DFT-r2SCAN predicts that the (210) surface of Sc3AgN in Pm-3m has a surface energy σ of 1.62 J m-2.